Simulation summary

HfZrO4 (space group Pc), vacancy of O next to a vacancy of Zr, on the O site with 2 Hf + 2 Zr neighbours at a mean 2.19 Å, net spin 0 μB at charge +2 and 1 μB at charge +1, in a metastable form at charge +1 by DD-r2SCAN (remark: a lower electronic state was found; one vibration describes it poorly; the carrier changes its orbital on the way; the host also self-traps holes; such barriers missed their lab check, and real ones can be far lower) -> hole capture barrier Eb (classical, CCD, initial charge state q = +1) 0.51 eV, non-radiative hole-capture barrier by Marcus theory, starting from charge state +1 0.24 eV
beta-gallium oxide, S–vacancy complex (SO–VO), 3-fold Ga-coordinated O site (mean distance 1.91 Å) and 3-fold Ga-coordinated O site (mean distance 1.87 Å), total magnetic moment 1 μB for q = +1 and 0 μB for q = 0, metastable configuration for q = +1 by DD-r2SCAN (remark: one charge is never the lowest (negative U); the host also self-traps holes; from an extrapolated curve; such barriers missed their lab check, and real ones can be far lower) -> hole capture barrier Eb (classical, CCD, initial charge state q = 0) 0.88 eV